First-principles data

formula; case; method; shortest I–Rh bond length between adsorbate and surface [Å]; length of the longest C-H bond within the adsorbed species [Å]; intramolecular C–C bond length of the adsorbed species [Å]; internal C-I bond length of the adsorbate [Å]
adsorbed CH3CH2I on Rh(111) with preadsorbed CO at 9.9 per nm²; 1.01 nm² cell; rev-vdW-DF2; 2.72; 1.10; 1.50; 2.25